Calculated properties

At the HISS level, neutral Ru_i in Ba3CaRu2O9 in P6_3/mmc (30-atom cell) (remark: not the ground state) shows a computed widest gap near the Fermi level of 2.183 eV, a computed gap between filled and empty levels of 2.183 eV, a net spin moment of the cell of 8 μB and a largest spin moment on one atom of 1.735 μB. Experiment gives undoped SiC (4H, P63mc) a band gap of 3.26 eV (300 K). At the M08-SO level, a neutral Co interstitial in 4H-SiC in P63mc (72-atom cell) (remark: doubtful) shows a computed widest gap near the Fermi level of 4.497 eV and a computed gap between filled and empty levels of 4.497 eV. According to HSE06, Nb substituting for Zr in a sheet of Hf2ZrS4Se2 (1 in 4) (remark: doubtful) has a computed widest gap near the Fermi level of 1.054 eV. According to r²SCAN+D3(BJ)-ATM, ScIn6GaN8 in C2/m has a computed widest gap near the Fermi level of 0.745 eV and a computed gap between filled and empty levels of 0.745 eV. According to HISS, N_O in KScO2 in P6_3/mmc (1 in 16) (remark: doubtful) has a computed widest gap near the Fermi level of 3.083 eV. According to optB88-vdW, P_O in Ba2LaTaO6 in R-3 (1 in 18) (remark: doubtful: the moment doesn't fit the electron count, so bands are partly filled on this k-mesh) has a computed widest gap near the Fermi level of 1.204 eV and a computed gap between filled and empty levels of 0.000 eV. At the r2SCAN level, C_O (3-fold site) in orthorhombic calcium zirconate (1 in 24) (remark: doubtful) shows a computed widest gap near the Fermi level of 1.185 eV. As measured, undoped CuAlSe2 (chalcopyrite, I-42d) has a band gap of 2.67 eV. According to r2SCAN, Ni substituting for Cu in chalcopyrite CuAlSe2 in I-42d (10% Ni) has a computed widest gap near the Fermi level of 0.895 eV and a computed gap between filled and empty levels of 0.895 eV. At the LDA level, HfZr2PtSe8 in P2/m shows a computed widest gap near the Fermi level of 0.378 eV and a computed gap between filled and empty levels of 0.378 eV. At the HLE17 level, M'-gadolinium tantalate shows a computed widest gap near the Fermi level of 2.689 eV and a computed gap between filled and empty levels of 2.689 eV. Measurements on Mo2RuSe4 (Chevrel phase, R-3) find a band gap of 1.3 eV. At the HSE06 level, Mo2RuSe4 in P-1 shows a computed widest gap near the Fermi level of 0.952 eV and a computed gap between filled and empty levels of 0.952 eV. According to TPSSh, Sc4In2AlN7 in Imm2 has a computed widest gap near the Fermi level of 2.001 eV and a computed gap between filled and empty levels of 2.001 eV.